First-principles data

Q: What does r2SCAN give for a neutral Y vacancy (site 2 of 2) in Y2TeSe (space group R3m) (28-atom cell)?
A: The mean outward shift of the defect site's first shell of neighbours is 0.005 Å and the largest shift of a host atom is 0.063 Å.

Q: What does r2SCAN give for a neutral Bi-on-Au antisite defect ($\mathrm{Bi_{Au}}$) (site 2 of 2) in Au$_{4}$In$_{10}$Bi (space group P-1) (30-site supercell)?
A: The mean outward shift of the defect site's first shell of neighbours is 0.234 Å and the largest shift of a host atom is 0.296 Å.

Q: What does r²SCAN+D3(BJ) give for a neutral Sn-site vacancy ($\mathrm{V_{Sn}}$) in La$_{2}$SnI$_{2}$ (space group P-3m1) (35-site supercell)?
A: The mean outward shift of the defect site's first shell of neighbours is 0.014 Å and the largest shift of a host atom is 0.067 Å.

Q: What does r2SCAN give for a neutral Ti-site vacancy ($\mathrm{V_{Ti}}$) in Mg$_{6}$YTi (space group P4/mmm) (32-site supercell)?
A: The mean outward shift of the defect site's first shell of neighbours is 0.010 Å and the largest shift of a host atom is 0.120 Å.